Computed values

DD-PBE0 on HSE06 geometries predicts that the point defect Be$_\text{Ga}$ in GaN (charge 0, spin 1/2, about C3v symmetry, nucleus: Ga with 4 N at 1.95 to 1.97 Å, 5.13 Å from the atom with the most spin, mean of 3 alike) has an e²qQ/h for ⁶⁹Ga of 3.20 MHz and a Voronoi atomic spin population ρ of 0.002 electrons.